| formula | symmetry | functional | net magnetic moment [μB/atom] |
|---|---|---|---|
| monoclinic magnesium tin nitride | #14 | DFT-HSE06 | 0.00 |